Calculated properties

Q: What does r²SCAN give for orthorhombic Ti3B4 [Immm]?
A: The incompressibility is 233 GPa.

Task: estimate the r2SCAN+rVV10 result for RbBiMgPdO6 [P6322].
Answer: incompressibility 54 GPa

Task: estimate the r²SCAN result for hexagonal IrScAs [P-62m].
Answer: incompressibility 175 GPa

Q: What does r²SCAN give for La2IrPtAs2 [P-3m1]?
A: The incompressibility is 113 GPa.

Task: estimate the PBE result for tetragonal Al6TaTi [P4/mmm].
Answer: incompressibility 118 GPa

Q: What does r2SCAN+rVV10 give for monoclinic In3Rb2Sb3Te [Cm]?
A: The incompressibility is 19 GPa.

Task: estimate the r2SCAN+rVV10 result for orthorhombic LaTe3 [Cmcm].
Answer: incompressibility 42 GPa

Q: What does PBE give for cubic Nb7Sb [Im-3m]?
A: The incompressibility is 171 GPa.

Task: estimate the r²SCAN result for orthorhombic AuGdLa [Amm2].
Answer: incompressibility 54 GPa

Task: estimate the PBE result for hexagonal Ag2Mg4La3 [P-6].
Answer: incompressibility 41 GPa

Task: estimate the r²SCAN result for tetragonal Pt7Ir2Hf3 [P4/mmm].
Answer: incompressibility 260 GPa

Task: estimate the r²SCAN result for BaPtSi3 [I4mm].
Answer: incompressibility 96 GPa